We ran DFT-r2SCAN on Au1 Ga1 Zr1 (F-43m) and found that its electron effective mass m* is 0.45 m_e.
We ran DFT-PBEsol on Co4 Lu1 Y3 (Cm) and found that its heat of formation is -0.19 eV/atom.
We ran rev-vdW-DF2 on h-boron nitride (P6_3/mmc) and found that its lowest optical phonon frequency at Γ (imaginary shown as negative) is 87.91 cm-1.
When gamma′-trinickel aluminide (biaxially strained by +0.8% in the (001) plane) is calculated with DFT-HSE06, the atomic volume is 11.2 Å^3/atom.
When Ca1 Se4 Sn1 Tl2 (I-42m) is calculated with r²SCAN+rVV10, the heat of formation is -0.90 eV/atom.
When Nb1 O5 V1 (Pmn2_1) ((001) plane strained biaxially by +2.4%, remaining dimensions unchanged) is calculated with r²SCAN+rVV10, the calculated band gap E_g is 2.18 eV.
When Ge1 Si3 Sn2 (P3m1) (biaxially strained by -1.5% in the (0001) plane) is calculated with GFN1-xTB (tight binding), the strain energy is 4.424 meV/atom and the avg. in-plane stress (+ = tension) is -1.712 GPa.
When NaGaO2 (sodium gallate) (R-3m) is calculated with DFT-r2SCAN, the calculated band gap E_g is 1.68 eV.
We ran evGW0@r²SCAN on Pb2 S2 Se1 Sn2 Te1 (Pm) ([100] axis strained uniaxially by +1.2%) and found that its calculated band gap E_g is 1.06 eV.
We ran DFT-r2SCAN on BeZnSn2As4 (I-4) and found that its atomic volume is 23.7 Å^3/atom.
When Al1 Bi2 Ga5 P4 (Pmm2) is calculated with PET-OMat-S (machine-learned potential), the bulk elastic modulus is 57 GPa.
We ran DFT-r2SCAN on As3 Bi1 Cd2 Sn2 (C2) and found that its lattice parameter a is 13.82 Å, its unit-cell edge length b is 6.238 Å, its cell parameter along the c axis is 6.343 Å, its D_calc is 6.092 g/cm³, its nearest-neighbor distance averaged over all atoms is 2.674 Å and its cell angle beta (conventional cell) is 116.7 degrees.